Compound & Space group & Theory & Computed band gap [eV] \\
\hline
Ca$_{3}$Zr$_{2}$O$_{7}$ & Cmc2$_{1}$ & hybrid DFT (HSE06) & 5.65 \\